crystal	case	theory	remark	result
Si3N4 on the polar faces of Al0.25Ga0.75N	Al atom (bonded to 3 N at 1.89 to 1.95 Å; 1.8 Å from the defect's centre; 5.8 Å into the Al0.25Ga0.75N from the interface at the metal face (0001) of Al0.25Ga0.75N) at an N vacancy (charge 0; spin moment 1 μB; 5.8 Å into the Al0.25Ga0.75N from the interface at the N face (000-1) of Al0.25Ga0.75N) in a stack	r²SCAN ΔSCF on HSE06 geometries	atoms' shifts narrowly missed their lab check; one small model of the interface; the mean of any spin-split line; the frozen core made Al's shifts 12% off in test molecules	Al 2p core-level shift relative to the same atom in the defect-free structure -0.06 eV
a-Al2O3 on a-InGaZnO4	Al atom (bonded to 4 O at 1.75 to 1.99 Å; 3.8 Å from the defect's centre; 2.9 Å into the amorphous Al2O3 from the interface) at an O vacancy with added F (charge +1; 0.9 Å into the amorphous Al2O3 from the interface) in a stack	r²SCAN ΔSCF on HSE06 geometries	atoms' shifts narrowly missed their lab check; one small model of the interface; includes a wider rearrangement of the stack; atoms move off their sites; the frozen core made Al's shifts 12% off in test molecules	Al 2p binding energy shift relative to the average inside the defect-free amorphous Al2O3 0.90 eV